Computed values

Task: estimate the DFT (PBEsol) result for the Y2CS (11-20) surface (P63/mmc) (7.3 Å film).
Answer: ionisation energy 3.18 eV

Q: What does LDA+U give for Nb-site Re (Re(Nb)) in LiNbO2 (lithium niobite) (P63/mmc) (1 in 8) (remark: doubtful: the moment doesn't fit the electron count, so bands are partly filled on this k-mesh)?
A: The M_tot per cell is 0.606 μ_B and the largest on-site spin moment is 0.202 μ_B.

Task: estimate the r2SCAN meta-GGA result for Co-site Ni (Ni(Co)) in ScFeCo2C (P4/mmm) (1 in 12) (remark: doubtful).
Answer: mean density of states in a window of roughly ±0.4 eV centred on EF 0.495 states/eV per atom, spin polarisation in the vicinity of the Fermi level -12.82 %, M_tot per cell 9.104 μ_B and largest on-site spin moment 1.744 μ_B

Q: What does r2SCAN meta-GGA give for the (110) surface of Mg5Ga4Al4 (I4/m) (7.7 Å film)?
A: The average nearest-neighbour interatomic distance is 2.666 Å, the film thickness (nucleus to nucleus) is 6.122 Å and the separation of the closest pair of atoms is 2.563 Å.

Task: estimate the r2SCAN+SOC result for La3Zn8GaIn3 (P1) (far pair).
Answer: mean density of states in a window of roughly ±0.4 eV centred on EF 0.386 states/eV per atom

Task: estimate the r2SCAN meta-GGA result for TaRhCoZn (I-4m2).
Answer: E_form -0.36 eV/atom

Task: estimate the DFT (PBEsol) result for the Pd3Te2 (100) surface (Cmcm) (5.8 Å film).
Answer: surface energy γ 0.70 J/m^2

Task: estimate the AM05 result for Al-site Pb (Pb(Al)) in Zr5AlSn3 (P63/mcm) (1 in 4).
Answer: mean density of states in a window of roughly ±0.4 eV centred on EF 0.660 states/eV per atom

Task: estimate the DFT-LDA result for the AgZnGaS3 (010) surface (Cm) (7.6 Å film) (remark: doubtful: it includes the strain energy of another functional's geometry).
Answer: surface energy γ 0.52 J/m^2

Task: estimate the PET-OMat-S (machine-learned potential) result for neutral W on the Mo site (W(Mo)) (next to 4 S and 2 Te) in W2Mo2S5Te3 (Pm) (24-atom cell, from the pure elements) (remark: doubtful: it includes the strain energy of another functional's geometry).
Answer: formation enthalpy 0.36 eV

Task: estimate the HISS result for the CaSn2S5 (010) surface (P-1) (12.8 Å film).
Answer: calculated lowest direct band-gap energy E_dir 2.241 eV

Task: estimate the HSE06 hybrid DFT result for the (010) face of Sc2Se3 (scandium(III) selenide) (Fddd) (5.4 Å film).
Answer: calculated Eg 2.31 eV
Measurements on bulk Sc2Se3 (Fddd) find a band gap of 2.13 eV.